Computed values

Formula & Space group & Method & Result \\
\hline
SrCu2Al9 & I41/amd & r²SCAN & absorptive part of the interband relative permittivity at 3 eV 14; absorptive part of the interband relative permittivity at 5 eV 4.3 \\
Y₅Sc₄ & I4/mmm, #139 & r²SCAN & absorptive part of the interband relative permittivity at 0.5 eV 55; absorptive part of the interband relative permittivity at 0.75 eV 37; absorptive part of the interband relative permittivity at 1 eV 30; absorptive part of the interband relative permittivity at 1.25 eV 25; absorptive part of the interband relative permittivity at 1.5 eV 22; absorptive part of the interband relative permittivity at 2 eV 15 \\
NaSbPo₂ & C2/c, #15 & r²SCAN+rVV10 & absorptive part of the interband relative permittivity at 3 eV 14; absorptive part of the interband relative permittivity at 5 eV 3.5 \\
Ca₃Ga₃Al₂ & Cmcm, #63 & r²SCAN & absorptive part of the interband relative permittivity at 0.5 eV 33; absorptive part of the interband relative permittivity at 0.75 eV 24; absorptive part of the interband relative permittivity at 1 eV 26; absorptive part of the interband relative permittivity at 1.25 eV 28; absorptive part of the interband relative permittivity at 1.5 eV 29; absorptive part of the interband relative permittivity at 2 eV 25 \\
Cu₄AuZn₃ & Pmma, #51 & r²SCAN & absorptive part of the interband relative permittivity at 0.5 eV 117; absorptive part of the interband relative permittivity at 0.75 eV 40; absorptive part of the interband relative permittivity at 1 eV 22; absorptive part of the interband relative permittivity at 1.25 eV 14; absorptive part of the interband relative permittivity at 1.5 eV 10; absorptive part of the interband relative permittivity at 2 eV 6.1 \\
La5YAu6 & Immm & r²SCAN & absorptive part of the interband relative permittivity at 3 eV 4.3; absorptive part of the interband relative permittivity at 5 eV 8.9 \\
Y₄NSeS₂ & P2/m, #10 & r²SCAN & absorptive part of the interband relative permittivity at 3 eV 2.2; absorptive part of the interband relative permittivity at 5 eV 5.6 \\
Sr₃Ag₂Zn₂ & C2/m, #12 & r²SCAN & absorptive part of the interband relative permittivity at 3 eV 4.0; absorptive part of the interband relative permittivity at 5 eV 2.6 \\
Sr₃Pd₄Sn₄ & C2/m, #12 & r²SCAN & absorptive part of the interband relative permittivity at 0.5 eV 52; absorptive part of the interband relative permittivity at 0.75 eV 36; absorptive part of the interband relative permittivity at 1 eV 30; absorptive part of the interband relative permittivity at 1.25 eV 23; absorptive part of the interband relative permittivity at 1.5 eV 17; absorptive part of the interband relative permittivity at 2 eV 8.3 \\
MgNiPdZn & I-4m2, #119 & r²SCAN & absorptive part of the interband relative permittivity at 0.5 eV 34; absorptive part of the interband relative permittivity at 0.75 eV 23; absorptive part of the interband relative permittivity at 1 eV 22; absorptive part of the interband relative permittivity at 1.25 eV 21; absorptive part of the interband relative permittivity at 1.5 eV 19; absorptive part of the interband relative permittivity at 2 eV 14 \\
FeRh₂Cu & Fm-3m, #225 & r²SCAN & absorptive part of the interband relative permittivity at 3 eV 16; absorptive part of the interband relative permittivity at 5 eV 6.4 \\
Ti₄Co₃Zn & Pmmm, #47 & r²SCAN & absorptive part of the interband relative permittivity at 3 eV 24; absorptive part of the interband relative permittivity at 5 eV 7.7 \\
Pt₈InAl₂ & C2/m, #12 & r²SCAN & absorptive part of the interband relative permittivity at 0.5 eV 83; absorptive part of the interband relative permittivity at 0.75 eV 52; absorptive part of the interband relative permittivity at 1 eV 45; absorptive part of the interband relative permittivity at 1.25 eV 38; absorptive part of the interband relative permittivity at 1.5 eV 32; absorptive part of the interband relative permittivity at 2 eV 22 \\
SrAg₄Ga₂ & Cmmm, #65 & r²SCAN & absorptive part of the interband relative permittivity at 0.5 eV 35; absorptive part of the interband relative permittivity at 0.75 eV 38; absorptive part of the interband relative permittivity at 1 eV 35; absorptive part of the interband relative permittivity at 1.25 eV 21; absorptive part of the interband relative permittivity at 1.5 eV 19; absorptive part of the interband relative permittivity at 2 eV 11 \\
Y2Au3Ga5 & P-4m2 & r²SCAN & absorptive part of the interband relative permittivity at 0.5 eV 53; absorptive part of the interband relative permittivity at 0.75 eV 38; absorptive part of the interband relative permittivity at 1 eV 19; absorptive part of the interband relative permittivity at 1.25 eV 18; absorptive part of the interband relative permittivity at 1.5 eV 19; absorptive part of the interband relative permittivity at 2 eV 22 \\
VNi₂Cu & P4/mmm, #123 & r²SCAN & absorptive part of the interband relative permittivity at 0.5 eV 94; absorptive part of the interband relative permittivity at 0.75 eV 60; absorptive part of the interband relative permittivity at 1 eV 47; absorptive part of the interband relative permittivity at 1.25 eV 37; absorptive part of the interband relative permittivity at 1.5 eV 30; absorptive part of the interband relative permittivity at 2 eV 23 \\
Y₂ScNi & Pnma, #62 & r²SCAN & absorptive part of the interband relative permittivity at 3 eV 12; absorptive part of the interband relative permittivity at 5 eV 4.6 \\
LaIrPdSn₂ & P4/nmm, #129 & r²SCAN & absorptive part of the interband relative permittivity at 3 eV 10; absorptive part of the interband relative permittivity at 5 eV 9.4 \\
PdPtAg₄ & Pmmm, #47 & r²SCAN & absorptive part of the interband relative permittivity at 3 eV 9.0; absorptive part of the interband relative permittivity at 5 eV 4.4 \\
VMo₂Rh₉ & P4/mmm, #123 & r²SCAN & absorptive part of the interband relative permittivity at 3 eV 25; absorptive part of the interband relative permittivity at 5 eV 5.7 \\
LaY₄Bi₅ & Immm, #71 & r²SCAN+rVV10 & absorptive part of the interband relative permittivity at 3 eV 13; absorptive part of the interband relative permittivity at 5 eV 8.7 \\
Sc6IrGa5 & Cmmm & r²SCAN & absorptive part of the interband relative permittivity at 3 eV 15; absorptive part of the interband relative permittivity at 5 eV 8.8 \\
Y₃Ru₂Ge₃ & Cmcm, #63 & r²SCAN & absorptive part of the interband relative permittivity at 0.5 eV 15; absorptive part of the interband relative permittivity at 0.75 eV 25; absorptive part of the interband relative permittivity at 1 eV 32; absorptive part of the interband relative permittivity at 1.25 eV 26; absorptive part of the interband relative permittivity at 1.5 eV 22; absorptive part of the interband relative permittivity at 2 eV 14 \\
RhGaSn₃ & C2/m, #12 & r²SCAN & absorptive part of the interband relative permittivity at 3 eV 19; absorptive part of the interband relative permittivity at 5 eV 7.2 \\